{"formula": "ScAl7N8", "sg": "Cm", "case": "Cd on Sc's site, an ordered alloy", "xc": "r2SCAN with HSE06 band edges", "remark": "this method missed its lab check", "most positive stable charge [e]": 1, "lowest thermodynamically stable charge state [e]": -1}
{"formula": "W", "sg": "Im-3m", "case": "step along [01-1] (that of faces tilted towards (111)) on the (211) surface, unreconstructed, one layer high, from the vicinal (433) surface with terraces 6.4 Å wide", "xc": "GGA-PBEsol", "remark": "such dipoles came out smaller than the few measured ones", "step dipole moment per repeat unit (positive when it reduces the work function) [D]": 0.174}
{"formula": "amorphous InGaZnO4 with 6.9 OH per nm²", "case": "band of the O-H stretch of OH bonded to Ga and In (one mode per cell) at the reacting site before the step O-H* + O-AlMe2* → (O)2AlMe* + CH4 (earlier: AlMe3 monomer binds at O-H and loses Me as CH4), 1.2 nm² cell", "xc": "r2SCAN+rVV10", "remark": "not checked against measurements; one small patch, and a learned potential made the glass; noisy force constants", "IR band intensity per simulation cell (electric field along the surface normal) [km/mol]": 28}
{"formula": "α-SnO", "sg": "P4/nmm", "case": "F on O's site next to N on O's site, charge 0, atom: Sn with 1 N at 2.16 Å, 2 O at 2.17 to 2.29 Å and 1 F at 2.44 Å, 2.2 Å from the defect", "xc": "r2SCAN ΔSCF", "remark": "such values missed their lab check, which had only other elements", "Sn 3d XPS chemical shift relative to the defect-free host [eV]": -0.17, "initial-state Sn 3d binding-energy shift with respect to the pristine crystal [eV]": -0.06, "final-state contribution to the Sn 3d core-level shift relative to the perfect crystal [eV]": -0.11}